At the r2SCAN level, Y₃ThO₆ (space group P2₁/m, No. 11) shows a volume per atom of 14.2 Å3/atom.
At the r2SCAN level, ZrAgCd (space group P63/mmc) shows a volume per atom of 20.0 Å3/atom.
According to r2SCAN, EuGdPd2P2 (space group P63/mmc) has a volume per atom of 20.0 Å3/atom.
At the r2SCAN+U level, Sr₇ZnW₁₆O₄₈ (space group Cm, No. 8) shows a volume per atom of 13.7 Å3/atom.
At the r2SCAN level, Ca4Zr3IrV8O32 (space group C2) shows a volume per atom of 12.5 Å3/atom.
At the r2SCAN level, BaBiO(BO₃) (space group Pna2₁, No. 33) shows a volume per atom of 15.0 Å3/atom.
At the r2SCAN level, Ni₂HfGe (space group Cmcm, No. 63) shows a volume per atom of 14.0 Å3/atom.
According to r2SCAN+U, La₁₁V₁₂O₃₆ (space group P1, No. 1) has a volume per atom of 12.1 Å3/atom.